Computed values

Within DFT-HSE06, La3InCu4O8 (space group R-3m) is found to have a computed band gap of 3.02 eV.